Calculated properties

PBEsol predicts that a 2D form of Mo3WSeTe7 (remark: doubtful) has a work function φ of 4.54 eV.
r2SCAN predicts that ZrNbTaHfO8 (Cmm2) has a unit cell dimension a of 6.856 Å, a unit-cell parameter b of 6.872 Å, a unit-cell edge length c of 6.260 Å, a mass density of 7.563 g/cm^3, a mean nearest-neighbor separation of 2.035 Å and a smallest first-neighbour distance of tantalum of 2.010 Å.